DFT results

We ran PET-OMat-S (machine-learned potential) on a neutral Sr vacancy (next to 6 Au and 6 Ga) in Sr3Mg2Au4Ga2 (P-3m1) (44-atom cell, from the pure elements) and found that its energy of formation is 2.5 eV.
We ran PBEsol on the (100) surface of InAl8 (I4/mmm) (13.2 Å film) and found that its avg. NN distance rNN is 2.746 angstrom, its slab thickness between the outermost nuclei is 11.59 angstrom and its closest atom–atom distance is 2.600 angstrom.
We ran HSE06 on Nb5Te (Cmmm, orthorhombic) and found that its DOS within ~0.2 eV of EF is 0.494 states/eV per atom.
When L12 FePd3 is calculated with AM05 (remark: doubtful), the average Fermi velocity is 2.859 10⁵ m/s.
When a (100) film of HfGe2BiO8 (about 10 Å thick) is calculated with vdW-DF2, the DOS within ~0.2 eV of EF is 0.211 states/eV per atom.
When Na3Li3Zn2NiO6 (P31m, trigonal) is calculated with MACE-MPA-0 (machine-learned potential), the B0 is 70 GPa.
When Rh_Ge in hexagonal Mn3Ge (1 of 6 replaced) is calculated with TPSS, the DOS within ~0.4 eV of EF is 1.017 states/eV per atom, the spin polarization ratio near the Fermi energy is -24.91 %, the total magnetic moment per cell is 59.95 μ_B and the largest local magnetic moment (spin contribution) is 3.320 μ_B.
When a neutral O vacancy (site 2 of 4) in SrCaU2O8 (P2/m) (24-atom cell) is calculated with PBEsol, the total magnetic moment per cell is 2 μ_B.